Simulation summary

Calculations on Li3Np2ZrS6 (C2/m) with r2SCAN yield a formation energy of -1.8 eV per atom.
Calculations on GaRbPo2 (I4/mcm) with r2SCAN+rVV10 yield a formation energy of -0.6 eV per atom.
Calculations on PbHgSr (P63mc) with r2SCAN yield a formation energy of -0.6 eV per atom.
Calculations on La2I3Cl3 (P-6) with r2SCAN+rVV10 yield a formation energy of -2.3 eV per atom.
With r2SCAN+rVV10, we obtain for SnLa4AsTe2 (P2/m) a formation energy of -1.7 eV per atom.
With r2SCAN, we obtain for GaIr7 (Fm-3m) a formation energy of -0.1 eV per atom.
With r2SCAN+U, we obtain for PuCrMgO6 (P-31c) a formation energy of -2.4 eV per atom.
Calculations on ReMoNdO8 (P21/c) with r2SCAN yield a formation energy of -2.4 eV per atom.
Calculations on NpZn2CsCl8 (R-3) with r2SCAN+rVV10 yield a formation energy of -1.9 eV per atom.
With r2SCAN, we obtain for In5Nb2 (P4/mbm) a formation energy of -0.1 eV per atom.
With r2SCAN, we obtain for MgGa3 (Pm-3m) a formation energy of 0.0 eV per atom.
Calculations on Au3Ag4 (Immm) with r2SCAN yield a formation energy of -0.1 eV per atom.
Calculations on In2Ca (P63/mmc) with r2SCAN yield a formation energy of -0.6 eV per atom.
Calculations on Fe6CN2 (C2/m) with r2SCAN yield a formation energy of 0.1 eV per atom.
With r2SCAN, we obtain for SrAg4In6 (P-6m2) a formation energy of -0.2 eV per atom.
With r2SCAN, we obtain for PtPd3Sr2As4 (P-4m2) a formation energy of -0.8 eV per atom.
Calculations on CoTlRbO3 (P-1) with r2SCAN+U yield a formation energy of -1.1 eV per atom.
Calculations on Ga2IrSc5 (I4/mcm) with r2SCAN yield a formation energy of -0.6 eV per atom.
With r2SCAN+rVV10, we obtain for C7H14N4OS (P-1) a formation energy of -0.1 eV per atom.
With r2SCAN+rVV10, we obtain for C14H18N2OS (P-1) a formation energy of -0.1 eV per atom.
With r2SCAN, we obtain for Be8Na5KO11 (P-1) a formation energy of -2.4 eV per atom.
With r2SCAN, we obtain for Pa2Ba3O5N2 (I4/mmm) a formation energy of -2.9 eV per atom.
With r2SCAN, we obtain for NdP5O14 (Pmna) a formation energy of -2.5 eV per atom.
Calculations on CuPr4O7 (C2/m) with r2SCAN yield a formation energy of -3.1 eV per atom.
With r2SCAN, we obtain for Ag8Cu (Immm) a formation energy of 0.0 eV per atom.
With r2SCAN, we obtain for InPt2Sc (Cmcm) a formation energy of -1.0 eV per atom.
Calculations on SnPd3Ti2 (P-3m1) with r2SCAN yield a formation energy of -0.6 eV per atom.
With r2SCAN, we obtain for SnCu4P10 (R3m) a formation energy of -0.2 eV per atom.
With r2SCAN+rVV10, we obtain for NaBiPaS4 (Imma) a formation energy of -1.3 eV per atom.
With r2SCAN, we obtain for PtNaAtO6 (P312) a formation energy of -0.7 eV per atom.
With r2SCAN+rVV10, we obtain for UCr2Ba4S9 (P321) a formation energy of -2.0 eV per atom.
Calculations on Cr8Nb3Si8 (Pnma) with r2SCAN yield a formation energy of -0.4 eV per atom.